Simulation summary

Compound & Space group & System & Method & Remark & Specific surface energy [J/m^2] \\
\hline
Sc3GaO & Cmcm & (110) surface, 6.4 Å film & HISS & doubtful: it includes the strain energy of another functional's geometry & 1.4 \\
(100)-oriented tetragonal In3Y4Mg surface & I4/mmm & 13.1 Å film & PET-MAD-S 1.6 (machine-learned potential) & - & 1.0 \\
(11-20)-oriented trigonal Zn2Rh3Sb surface & P-3m1 & 4.3 Å film & WC & doubtful: it includes the strain energy of another functional's geometry & 1.7 \\
ZnAs2 & P43212 & (001) surface, 19.3 Å film & PET-OMAD-S (machine-learned potential) & - & 0.4 \\
(11-20)-oriented trigonal ordered Mg0.25Zn0.75Se0.75Te0.25 surface & P3m1 & 6.2 Å film & r2SCAN & - & 0.4 \\
(101)-oriented tetragonal Cu3YSr2O6 surface & P4/mmm & 7.1 Å film & r2SCAN & - & 1.0 \\
(110)-oriented tetragonal RhIrGe4 surface & I4_1/amd & 8.3 Å film & PET-OMAD-S (machine-learned potential) & - & 1.1 \\
Ti8Al & I4/mmm & (001) surface, 3.9 Å film & HSE06 & doubtful: it includes the strain energy of another functional's geometry & 1.7 \\
(100)-oriented monoclinic Zn7Ag5La surface & C2 & 13.7 Å film & PET-OMAD-S (machine-learned potential) & - & 1.1 \\
(100)-oriented tetragonal CoIr8 surface & I4/mmm & 4.0 Å film & r2SCAN & - & 2.9 \\
(11-20)-oriented hexagonal AuSrAs surface & P-6m2 & 11.0 Å film & MACE-MPA-0 (machine-learned potential) & - & 0.7 \\
Y2Al & Pnma & (001) surface, 18.7 Å film & WC & doubtful: it includes the strain energy of another functional's geometry & 1.3 \\
CdHg2SeTe2 & Cmc21 & (100) surface, 13.5 Å film & PBEsol & - & 0.2 \\
(001)-oriented monoclinic CdFrI3 surface & C2/m & 6.1 Å film & PET-MAD-S 1.6 (machine-learned potential) & - & 0.1 \\
(110)-oriented monoclinic NbAs2 surface & C2/m & 9.3 Å film & PBEsol & - & 1.5 \\
Y5Sc4In4 & I4/m & (101) surface, 13.2 Å film & HSE06 & doubtful: it includes the strain energy of another functional's geometry & 1.3 \\